First-principles data

diamond cubic Si (Fd-3m), B on Si's site next to interstitial O, charge -1, C1 but nearly Cs symmetry, local vibrational mode: the 3rd highest of 5 by HSE06 at r2SCAN's lattice -> harmonic frequency calculated in the 64-atom host supercell with one k-point 655 cm-1
α-quartz SiO$_2$ (P3$_2$21, No. 154), N$_{\mathrm{O}}$–S$_{\mathrm{O}}$ center, charge +1, C1 symmetry, local vibrational mode: the only one, in a phonon gap by r2SCAN (remark: its lab check passed, but had no case like this) -> harmonic frequency 945 cm-1, harmonic LVM frequency (defect nitrogen as ¹⁵N instead of ¹⁴N) 921 cm-1
beta-Si$_3$N$_4$, C$_{\mathrm{Si}}$–Ti$_{\mathrm{Si}}$ center, charge 0, Cs symmetry, local vibrational mode: the 2nd highest of 2, mostly of atoms other than the defect's C, in a phonon gap by r2SCAN (remark: its lab check passed, but had no case like this; may lie within the host's longitudinal optical band) -> harmonic frequency 758 cm-1
GaN, Mg$_{\mathrm{Ga}}$–Sc$_{\mathrm{Ga}}$ center, charge -1, Cs symmetry, local vibrational mode: the 2nd highest of 3, in a phonon gap by PBEsol at r2SCAN's lattice (remark: its lab check passed, but had no case like this) -> harmonic frequency 361 cm-1
4H-SiC (P6$_3$mc, No. 186), Si$_{\mathrm{C}}$–F$_{\mathrm{i}}$ center, 4H polytype, charge +1, Cs symmetry, local vibrational mode: the highest of 2, in a phonon gap by PBEsol at r2SCAN's lattice (remark: its lab check passed, but had no case like this) -> harmonic frequency 688 cm-1
baddeleyite-type HfO$_2$, C$_{\mathrm{O}}$–Si$_{\mathrm{Hf}}$ center, charge +4, at a 3-fold site of O, C1 symmetry, local vibrational mode: the 3rd highest of 3 by r2SCAN (remark: its lab check passed, but had no case like this; may lie within the host's longitudinal optical band) -> harmonic frequency 865 cm-1, harmonic frequency with ¹³C substituted for ¹²C at the defect C atom 860 cm-1, harmonic frequency with the defect's ²⁸Si replaced by ³⁰Si 860 cm-1